r²SCAN predicts that AuSi [C2/m] has a mean atomic volume of 18.8 Å³ per atom.
HSE06 gives monoclinic Lu<sub>3</sub>PO<sub>3</sub> [C2/m] a computed band gap of 1.97 eV.
r²SCAN predicts that triclinic Na<sub>6</sub>VF<sub>12</sub> [P-1] has a nearest-neighbour V–F distance of 1.78 angstrom, a F–F nearest-neighbor distance of 2.01 angstrom and a nearest-neighbour Na–F distance of 2.15 angstrom.
HSE06 predicts that monoclinic C<sub>3</sub>H<sub>5</sub>N<sub>5</sub>O<sub>2</sub> [C2/c] has a computed minimum direct energy gap of 4.55 eV and a computed band gap in the presence of spin-orbit coupling of 4.55 eV.
r2SCAN+U+rVV10 predicts that trigonal KPbVCl<sub>6</sub> [P312] has a m<sub>h</sub>* (ab plane) of 2.0 m0 and a m<sub>h</sub>* (∥ c) of 4.7 m0.
r²SCAN predicts that Ag11In9 [P2/m] has a mean atomic volume of 20.7 Å³ per atom.
r2SCAN+rVV10 gives cubic Ca<sub>6</sub>LaTe<sub>8</sub> [Fm-3m] an intraband plasma frequency of 1.42 eV, a Fermi velocity v<sub>F</sub> (rms) of 2.21 ×10⁵ m/s and a ρ<sub>0λ</sub> product of 59.0 ×10⁻¹⁶ Ω m².
r2SCAN+U gives LuCoO<sub>3</sub> perovskite [Pnma] a B/G of 1.97, a speed of sound (longitudinal) of 6.40 km/s, a shear sound velocity of 3.52 km/s, a Debye-averaged speed of sound of 3.92 km/s, a characteristic Debye temperature Θ of 543 K and a glass limit of κ<sub>lat</sub> of 1.6 W/mK.
r²SCAN gives Sc3PdS [Cmcm] a nearest-neighbour Sc–S distance of 2.54 angstrom and a nearest-neighbour Sc–Pd distance of 2.71 angstrom.
r²SCAN gives orthorhombic TaNb<sub>3</sub>Ir<sub>4</sub> [Pmma] an average interband dielectric loss factor ε″ over the 800–2500 nm band of 44.
r²SCAN predicts that hexagonal Mg<sub>2</sub>Cu<sub>3</sub>Ge [P6<sub>3</sub>/mmc] has a width of the photon-energy range with hyperbolic dispersion of 0.00 eV and an average interband dielectric loss factor ε″ over the 800–2500 nm band of 24.
r2SCAN+U predicts that orthorhombic CrNbO<sub>4</sub> [Pbcn] has a V<sub>zz</sub>(Cr) of -0.86 ×10²¹ V/m², a η of the EFG at Cr of 0.62, a size of the Cr NMR quadrupolar coupling C<sub>Q</sub> of 3.11 MHz, a highest pure quadrupole resonance frequency of chromium of 1.65 MHz, a V<sub>zz</sub>(Nb) of -3.83 ×10²¹ V/m² and a η of the EFG at Nb of 0.99.